Q: What does r2SCAN+U+rVV10 give for PbMn2O4 (P21/m)?
A: The ΔEf is -1.73 eV atom⁻¹.

Task: estimate the r2SCAN result for CrCuF₆Rb (No. 5).
Answer: ΔEf -2.71 eV atom⁻¹

Task: estimate the PBE result for ClNa₄O₄V (No. 129).
Answer: ΔEf -1.96 eV atom⁻¹

Q: What does r2SCAN give for BaFe₂S₂Se₂ (No. 8)?
A: The ΔEf is -1.09 eV atom⁻¹.

Q: What does PBE give for CsK₂Sb (caesium potassium antimonide) (No. 225)?
A: The ΔEf is -0.40 eV atom⁻¹.

Q: What does r2SCAN+rVV10 give for NaTe (No. 14)?
A: The ΔEf is -0.83 eV atom⁻¹.
Experiment gives NaTe (phase not stated) a formation enthalpy of -173.3 kJ/mol.

Task: estimate the rev-vdW-DF2 result for F₆SSn₄ (No. 146).
Answer: ΔEf -1.99 eV atom⁻¹

Task: estimate the HSE06 result for InLiO₆Si₂ (No. 15).
Answer: ΔEf -2.52 eV atom⁻¹

Task: estimate the PBE result for hexagonal caesium nickel fluoride (No. 194).
Answer: ΔEf -2.17 eV atom⁻¹

Task: estimate the r2SCAN result for Ba2Mo5O6N3 (P-4m2).
Answer: ΔEf -1.81 eV atom⁻¹

Task: estimate the r2SCAN result for O₄Pd₂Sc (No. 88).
Answer: ΔEf -1.72 eV atom⁻¹

Task: estimate the PBE result for full-Heusler AuBiSr₂.
Answer: ΔEf -0.86 eV atom⁻¹

Task: estimate the r2SCAN result for Ca₂CoNiSi₆ (No. 99).
Answer: ΔEf -0.46 eV atom⁻¹

Task: estimate the r2SCAN result for MnPV (No. 62).
Answer: ΔEf -0.75 eV atom⁻¹

Q: What does r2SCAN+rVV10 give for CaH₂O₄Si (No. 108)?
A: The ΔEf is -2.38 eV atom⁻¹.

Q: What does r2SCAN give for MgS (magnesium monosulfide) (No. 63)?
A: The ΔEf is -1.63 eV atom⁻¹.
Measurements on MgS (Fm-3m) find a formation enthalpy of -346 kJ/mol (298.15 K).

Task: estimate the r2SCAN+U+rVV10 result for Br₅HV₃ (No. 63).
Answer: ΔEf -0.91 eV atom⁻¹

Task: estimate the r2SCAN result for Co₃H₂Zn₃Zr₃ (No. 189).
Answer: ΔEf -0.30 eV atom⁻¹

Task: estimate the r2SCAN+D4 result for CdThBr6 (R-3).
Answer: ΔEf -1.58 eV atom⁻¹

Task: estimate the PBE result for A15 AuTa₃ (No. 223).
Answer: ΔEf -0.05 eV atom⁻¹

Q: What does r2SCAN+rVV10 give for K2PdPt3O6 (R-3m)?
A: The ΔEf is -0.86 eV atom⁻¹.

Task: estimate the r2SCAN result for In₂Po₄Ra (No. 70).
Answer: ΔEf -0.76 eV atom⁻¹

Task: estimate the r2SCAN+U result for Mn(BF4)F (P-1).
Answer: ΔEf -3.02 eV atom⁻¹

Q: What does HSEsol give for Cs2MgPt2Se4 (Fmmm)?
A: The ΔEf is -1.01 eV atom⁻¹.

Task: estimate the r2SCAN result for Na3Fe2O6 (P1).
Answer: ΔEf -1.55 eV atom⁻¹

Q: What does r2SCAN+D4 give for C₈N₄S₆ (No. 2)?
A: The ΔEf is 0.41 eV atom⁻¹.

Q: What does r2SCAN+U give for Ca₃F₅MnSb (No. 129)?
A: The ΔEf is -3.30 eV atom⁻¹.

Q: What does r2SCAN give for B₃Ca₅FO₉ (No. 8)?
A: The ΔEf is -3.23 eV atom⁻¹.

Q: What does r2SCAN give for KLuO₈S₂ (No. 164)?
A: The ΔEf is -2.22 eV atom⁻¹.

Q: What does r2SCAN+rVV10 give for O₆Rb₆TeTl₈ (No. 148)?
A: The ΔEf is -0.82 eV atom⁻¹.

Task: estimate the r2SCAN result for Cs₂Hg₃O₁₀Te₂ (No. 2).
Answer: ΔEf -1.00 eV atom⁻¹

Task: estimate the r2SCAN result for Fe₂IrRh (No. 225).
Answer: ΔEf -0.21 eV atom⁻¹